K3SbS4 (Cmc21)
functional: HSE06
calculated Eg (direct): 3.40 eV
calculated band gap with SOC: 3.39 eV

BaSrAlTaO6 (F-43m, cubic)
functional: HSE06
calculated Eg (direct): 5.20 eV
calculated band gap with SOC: 5.10 eV